DFT results

amorphous InGaZnO4, Zn atom (bonded to 4 O; 3.66 Å from the defect) (the lower in coupling of 2 such) at interstitial H (charge -1; as H on metal; nearest metals Ga at 1.6 Å, Ga at 2.1 Å, Zn at 3.3 Å, In at 3.3 Å and Ga at 3.3 Å) by HSE06 on r2SCAN geometries (remark: such values missed their lab check; a learned potential made the glass; usually not the lowest form at this charge) -> zinc-67 quadrupolar coupling C_Q -24.5 MHz